Calculations on LaTa2O6 (space group C2/m) with DFT-r2SCAN yield an unscreened plasma frequency of 2.38 eV, a root-mean-square Fermi velocity of 6.90 ×10⁵ m/s, a product of electrical resistivity ρ and carrier mean free path λ of 60.2 ×10⁻¹⁶ Ω m², a smallest principal plasma frequency of 0.05 eV, a maximum plasma frequency of 4.06 eV and a figure of merit ρλ along the optimal transport axis of 20.7 ×10⁻¹⁶ Ω m². Calculations on Y4CPSe2 (space group P2/m) with DFT-r2SCAN yield an enthalpy of formation of -1.7 eV/atom. With r2SCAN+rVV10, we obtain for Fr2NaTmCl6 (space group Fm-3m) a CBM effective mass of 1.60 m₀. Calculations on SrLaCuSi3 (space group Fmmm) with DFT-r2SCAN yield an average Bader charge of Sr of 1.35 e, an average Bader charge of La of 1.48 e, an average Bader charge of Cu of -0.58 e and an average Bader charge of Si of -0.75 e. With r2SCAN+U+rVV10, we obtain for Tl2NiCl2F2 (space group C2/m) an electron effective mass m_e* along the b direction of 1.8 m₀ and an electron effective mass at 6° from c* of 13 m₀. With r2SCAN+U+rVV10, we obtain for Li2CaMnCl8 (space group P-1) a J_s of 0.13 T. With DFT-HSE06, we obtain for Eu2AmMoO6 (space group P-1) a calculated E_gap of 0.0 eV. Calculations on Y2Pd3AgGa4 (space group P-4m2) with DFT-r2SCAN yield a Ga 4s electron count per atom (filled states) of 1.2, a DOS-weighted average of E − E_F over occupied Ga 4s states of -6.75 eV, a Ga 4p electron count per atom (filled states) of 2.3 and a DOS-weighted average of E − E_F over occupied Ga 4p states of -2.88 eV. Calculations on CoZnGa (space group Pmmm) with DFT-r2SCAN yield a L* of 75, a CIE a* of 0.00, a color parameter b* of 9 and a CIE 1976 a,b chroma of 9. Calculations on BaTm2O4 (space group Pnma) with DFT-r2SCAN yield a 11 component of the elastic stiffness tensor in Voigt notation of 215 GPa, a 12 component of the elastic stiffness tensor in Voigt notation of 74.4 GPa, a 13 component of the elastic stiffness tensor in Voigt notation of 89.5 GPa, a 22 component of the elastic stiffness tensor in Voigt notation of 284 GPa, a 23 component of the elastic stiffness tensor in Voigt notation of 91.2 GPa and a 33 component of the elastic stiffness tensor in Voigt notation of 222 GPa. With r2SCAN+rVV10, we obtain for C28H32NiP2S2 (space group P-1) a nickel electric field gradient (V_zz) of -7.45 ×10²¹ V/m², a η_Q(Ni) of 0.38, an absolute value of the nuclear quadrupole coupling constant of nickel of 29.2 MHz, a highest-frequency Ni NQR line of 14.9 MHz, a phosphorus electric field gradient (V_zz) of -7.04 ×10²¹ V/m² and a η_Q(P) of 0.07. Calculations on C16H16Cl2O2Sn (space group Cc) with r2SCAN+rVV10 yield an energy above the convex hull of 239 meV per atom, a cohesive energy of the solid of 4.80 eV/atom, a theoretical density of 1.75 g/cm^3 and a formation energy per atom including spin-orbit coupling of -0.141 eV/atom.